Computed values

formula, space group, case, functional, result
MgMn2Rh3, P4/mmm, "(110) surface, 8.5 Å film", hybrid DFT (HSE06), calculated band gap 0.00 eV
cubic ordered Al0.25In0.75N, #221, -, DFT (r2SCAN), bulk modulus 201 GPa